| Formula | Method | Shortest interfacial C–Ta bond, adsorbate C to surface Ta [angstrom] | Shortest interfacial N–Ta bond, adsorbate N to surface Ta [angstrom] | Length of the C–C bond in the adsorbed state [angstrom] | d(C–N) in the adsorbate [angstrom] |
|---|---|---|---|---|---|
| CH3C(CH3)N adsorbed on N-terminated ε-TaN(10-11) | rev-vdW-DF2 | 2.36 | 2.09 | 1.51 | 1.40 |